Simulation summary

Compound  Symmetry  Case  Theory  Remark  Result
Cs3GdSb2O6  P-3m1  at 600 K  DFT-r2SCAN  -  cubic force at classical thermal amplitudes (% of harmonic) 30; Γ_4ph as a percentage of Γ_total for heat-carrying phonons 19; percentage of lattice thermal conductivity from wave-like tunnelling 18
RbTmO₂  No. 166  at 300 K  DFT-r2SCAN  -  lattice thermal conductivity κL of an individual 100 nm crystallite along the a axis 8.5 W/(m·K); lattice thermal conductivity along the b axis within a single 100 nm grain 8.5 W/(m·K); single-grain lattice thermal conductivity κl (c axis, 100 nm grain) 3.6 W/(m·K)
elpasolite Cs₂NaErF₆  -  -  DFT-r2SCAN  -  rms atomic displacement of cesium per Cartesian direction at 0 K 0.045 Å; rms atomic displacement of sodium per Cartesian direction at 0 K 0.065 Å; rms atomic displacement of erbium per Cartesian direction at 0 K 0.034 Å; rms atomic displacement of fluorine per Cartesian direction at 0 K 0.072 Å
AuIn5Te8  C2  at 600 K  r²SCAN+rVV10  -  lattice thermal conductivity κL of an individual 100 nm crystallite along the a axis 0.38 W/(m·K); lattice thermal conductivity along the b axis within a single 100 nm grain 0.33 W/(m·K); single-grain lattice thermal conductivity κl (c axis, 100 nm grain) 0.38 W/(m·K)
Pr₂Mn₂O₃Se₂  No. 139  at 300 K  DFT-r2SCAN  -  phonon thermal conductivity along the a axis 2.9 W/(m·K); lattice thermal conductivity along the b axis 2.9 W/(m·K); lattice thermal conductivity along [001] 0.63 W/(m·K)
Sr2ZnO3  Pnma  electrons  r²SCAN + SOC  -  thermopower at 900 K for a doping level of 1e+18 cm⁻³ -502 μV/K; thermopower at 900 K for a doping level of 1e+19 cm⁻³ -306 μV/K; thermopower at 900 K for a doping level of 1e+20 cm⁻³ -131 μV/K
Er₃O₂F₅  No. 62  -  DFT-r2SCAN  -  Fröhlich coupling constant α for electrons 3.22; Eb (electron polaron) 174 meV; polaron mass for electrons 1.1 m_e; Frohlich coupling strength for holes 9.19; average longitudinal optical (LO) phonon energy 52 meV
barytocalcite barium calcium carbonate  -  at 300 K  DFT-r2SCAN  -  wavenumber below which vibrational modes carry 50% of the heat current 48 cm^-1; wavenumber below which vibrational modes carry 90% of the heat current 206 cm^-1
pirquitasite (silver zinc tin sulfide)  No. 82  -  DFT-r2SCAN  -  formation energy per atom -0.5 eV atom⁻¹
C6H10N4O8S2Zn  P-1  -  r²SCAN+rVV10 and r²SCAN  -  wavenumber of the most intense infrared band 3349 cm^-1; IR intensity of the most intense mode 3798 km/mol; combined IR intensity of all vibrational modes 17519 km/mol; highest polar LO phonon frequency 3638 cm^-1
SrMn₃(P₂O₇)₂  No. 14  -  r²SCAN+U  without LO-TO splitting  ω_max(Γ) 1213 cm^-1
YPtAs  No. 194  -  DFT-r2SCAN  -  first-neighbor distance r(Pt–As) 2.48 Å; first-neighbor distance r(Y–Pt) 3.04 Å; first-neighbor distance r(Y–As) 3.05 Å